Formula & Case & Theory & Remark & Quadrupole coupling C_Q of ¹⁷O [MHz] \\
\hline
amorphous InGaZnO4 cooled from the melt at 3 K/ps & O atom (bonded to 1 Ga and 3 Zn at 1.88 to 2.09 Å), quenched, defect-free, sample ID 8 & HSE06 on r²SCAN geometries & such values missed their lab check; a learned potential made the glass & 2.06 \\